## Cs2LiMo3F12 [R-3m, rhombohedral]
r2SCAN+U results
hole mass (in the ab plane): 5.2 m_e
hole mass (along c): 31 m_e